{"formula": "Ca3BaSe4", "sg": "No. 65", "xc": "r²SCAN", "lowest optical phonon at the zone centre (negative if imaginary) [cm⁻¹]": 70.78, "mean electronic relative permittivity": 5.058, "long-wavelength refractive index (mean over directions)": 2.249}
{"formula": "BiHgCsF6", "sg": "No. 149", "xc": "HSE06", "volume [Å³ per atom]": 23.7}